DFT results

Within r2SCAN+rVV10, NiAu2(CN)8·8H2O [P-1, no. 2] is found to have an average Ni Bader charge of 1.41 e, an average Au Bader charge of 0.88 e, an average C Bader charge of 0.93 e, an average O Bader charge of -1.25 e, an average N Bader charge of -1.35 e and an average H Bader charge of 0.64 e. FNTl [P2_1/c, no. 14] was studied in r2SCAN+rVV10, where its average Tl Bader charge equals 0.81 e, its average N Bader charge equals -0.02 e and its average F Bader charge equals -0.80 e.